Calculated properties

The (11-20) surface of CdZnO2 (R3m) (6.9 Å film) was studied in DFT-PBEsol, where its electron affinity equals 4.84 eV. Within HSE06+D3(BJ), the (100) Cd₄ZnS₃Se₂ surface (Imm2) (slab thickness = 6.2 Å) is found to have an electron affinity of 3.68 eV.